Relaxed structures from a DFT study of interstitial F at the 1/2⟨111⟩ edge dislocation in Ta (Im-3m)

They can include metastable forms and reference structures, such as a clean host or a free molecule. Learned potentials proposed many of the starting structures, and made any amorphous part.

The defect in the perfect supercell (FTa216), relaxed in PBEsol with the first 28 atoms held:
217
Lattice="22.7373 0 0 11.3687 20.8855 4.0194 0 0 8.0389" pbc="T T T"
Ta 16.106 6.962 1.34
Ta 15.158 9.283 2.68
Ta 18 9.283 2.68
Ta 26.527 13.924 2.68
Ta 29.369 13.924 2.68
Ta 17.053 6.962 4.019
Ta 8.527 11.603 4.019
Ta 22.737 11.603 4.019
Ta 28.422 16.244 4.019
Ta 16.106 4.641 5.359
Ta 13.263 9.283 5.359
Ta 16.106 9.283 5.359
Ta 18.948 9.283 5.359
Ta 7.579 13.924 5.359
Ta 27.474 13.924 5.359
Ta 15.158 6.962 6.699
Ta 18 6.962 6.699
Ta 9.474 11.603 6.699
Ta 23.685 11.603 6.699
Ta 17.053 4.641 8.039
Ta 14.211 9.283 8.039
Ta 17.053 9.283 8.039
Ta 19.895 9.283 8.039
Ta 25.58 13.924 8.039
Ta 28.422 13.924 8.039
Ta 10.421 11.603 9.379
Ta 24.632 11.603 9.379
Ta 27.474 16.244 9.379
Ta 11.385 -0.002 0.01
Ta 14.219 0.001 0.006
Ta 17.057 0 0.002
Ta 4.5 2.61 1.162
Ta 1.819 2.339 1.313
Ta 10.435 2.327 1.342
Ta 13.266 2.323 1.343
Ta 16.105 2.322 1.341
Ta 18.941 2.318 1.337
Ta 21.769 2.325 1.329
Ta 7.633 2.357 1.325
Ta 10.423 6.962 1.341
Ta 13.264 6.963 1.34
F 5.685 1.16 2.01
Ta 15.166 0.002 2.684
Ta 18.002 -0.002 2.68
Ta 9.468 4.629 2.673
Ta 12.314 4.643 2.682
Ta 15.158 4.641 2.682
Ta 17.994 4.641 2.677
Ta 20.828 4.646 2.677
Ta 3.753 4.719 2.677
Ta 6.627 4.657 2.663
Ta 23.652 4.663 2.668
Ta 6.638 9.293 2.677
Ta 9.476 9.281 2.679
Ta 12.316 9.281 2.68
Ta 20.838 9.285 2.681
Ta 23.681 9.289 2.677
Ta 26.53 9.299 2.672
Ta 9.473 13.923 2.68
Ta 12.315 13.924 2.682
Ta 15.153 13.921 2.686
Ta 17.997 13.911 2.686
Ta 20.845 13.915 2.683
Ta 23.689 13.92 2.68
Ta 2.825 2.337 3.989
Ta 8.534 2.306 4.033
Ta 11.371 2.321 4.029
Ta 14.212 2.322 4.024
Ta 17.05 2.32 4.019
Ta 19.888 2.319 4.014
Ta 22.723 2.321 4.011
Ta 5.687 6.975 4.004
Ta 8.531 6.959 4.015
Ta 11.37 6.962 4.019
Ta 14.21 6.963 4.019
Ta 19.887 6.966 4.017
Ta 22.722 6.97 4.015
Ta 25.566 6.989 4.001
Ta 11.367 11.603 4.02
Ta 14.207 11.603 4.021
Ta 17.05 11.599 4.021
Ta 19.893 11.598 4.021
Ta 25.582 11.607 4.018
Ta 28.424 11.607 4.018
Ta 11.368 16.244 4.021
Ta 14.207 16.246 4.025
Ta 17.051 16.23 4.036
Ta 19.91 16.215 4.038
Ta 22.753 16.235 4.024
Ta 25.588 16.24 4.022
Ta 31.265 16.243 4.021
Ta 19.913 20.868 4.05
Ta 5.687 2.355 4.066
Ta 7.572 4.635 5.348
Ta 21.771 4.645 5.348
Ta 4.729 4.669 5.335
Ta 24.609 4.656 5.328
Ta 13.273 0.002 5.372
Ta 16.108 0 5.362
Ta 18.947 -0.002 5.358
Ta 10.421 4.638 5.357
Ta 13.263 4.642 5.361
Ta 18.94 4.641 5.355
Ta 7.583 9.285 5.354
Ta 10.422 9.281 5.358
Ta 21.787 9.284 5.359
Ta 24.63 9.289 5.357
Ta 27.478 9.294 5.354
Ta 10.421 13.924 5.359
Ta 13.26 13.924 5.361
Ta 16.099 13.913 5.363
Ta 18.945 13.905 5.368
Ta 21.793 13.914 5.363
Ta 24.637 13.92 5.359
Ta 16.112 18.549 5.376
Ta 18.985 18.485 5.362
Ta 21.824 18.541 5.372
Ta 10.425 18.562 5.358
Ta 13.27 18.576 5.367
Ta 24.648 18.559 5.363
Ta 27.482 18.565 5.363
Ta 30.318 18.564 5.359
Ta 3.764 2.345 6.615
Ta 6.624 2.339 6.704
Ta 9.473 2.323 6.717
Ta 12.32 2.326 6.705
Ta 15.16 2.322 6.701
Ta 17.999 2.32 6.697
Ta 20.834 2.317 6.688
Ta 23.661 2.328 6.673
Ta 6.636 6.98 6.686
Ta 9.477 6.961 6.695
Ta 12.317 6.963 6.698
Ta 20.835 6.966 6.696
Ta 23.679 6.966 6.694
Ta 26.524 6.992 6.676
Ta 6.634 11.607 6.697
Ta 12.315 11.602 6.7
Ta 15.155 11.599 6.702
Ta 18 11.594 6.701
Ta 20.844 11.594 6.701
Ta 26.529 11.61 6.697
Ta 9.474 16.242 6.7
Ta 12.315 16.243 6.699
Ta 15.154 16.233 6.703
Ta 18.007 16.202 6.716
Ta 20.863 16.21 6.711
Ta 23.701 16.234 6.703
Ta 26.535 16.241 6.701
Ta 29.37 16.244 6.7
Ta 15.106 20.847 6.714
Ta 12.303 20.878 6.698
Ta 20.92 20.865 6.726
Ta 23.706 20.88 6.711
Ta 32.21 20.883 6.697
Ta 18.238 20.595 6.877
Ta -0.001 -0.002 8.031
Ta 2.837 0.013 8.026
Ta 11.374 4.647 8.036
Ta 14.213 4.641 8.041
Ta 19.886 4.642 8.034
Ta 2.802 4.689 8.001
Ta 5.686 4.718 7.996
Ta 8.536 4.651 8.032
Ta 22.707 4.653 8.023
Ta 5.688 9.3 8.036
Ta 8.531 9.285 8.035
Ta 11.371 9.283 8.038
Ta 22.734 9.285 8.036
Ta 25.578 9.3 8.032
Ta 8.527 13.925 8.04
Ta 11.366 13.922 8.041
Ta 14.206 13.92 8.044
Ta 17.05 13.905 8.042
Ta 19.897 13.903 8.046
Ta 22.741 13.918 8.043
Ta 11.365 18.558 8.043
Ta 14.203 18.554 8.046
Ta 25.59 18.563 8.045
Ta 28.424 18.565 8.042
Ta 31.264 18.564 8.039
Ta 17.052 18.487 8.081
Ta 19.936 18.515 8.077
Ta 22.769 18.551 8.055
Ta 4.732 7.002 9.362
Ta 7.584 6.972 9.375
Ta 18.941 6.965 9.377
Ta 21.774 6.971 9.375
Ta 24.613 6.994 9.367
Ta 7.582 11.607 9.376
Ta 13.26 11.603 9.379
Ta 16.102 11.599 9.381
Ta 18.946 11.596 9.381
Ta 21.789 11.6 9.38
Ta 27.475 11.611 9.377
Ta 10.421 16.242 9.381
Ta 13.261 16.244 9.384
Ta 16.102 16.224 9.393
Ta 18.952 16.212 9.402
Ta 21.796 16.238 9.384
Ta 24.64 16.239 9.383
Ta 30.317 16.244 9.38
Ta 13.266 20.882 9.361
Ta 16.115 20.866 9.373
Ta 21.814 20.877 9.406
Ta 33.156 20.88 9.374
Ta 18.975 20.86 9.463
Ta 18.009 18.535 10.743
Ta 12.318 18.567 10.721
Ta 15.167 18.57 10.73
Ta 23.705 18.56 10.73
Ta 26.536 18.564 10.724
Ta 29.372 18.565 10.72
Ta 32.214 18.563 10.718
Ta 20.866 18.548 10.751
Ta 17.051 20.849 12.012
Ta 31.264 20.883 12.055
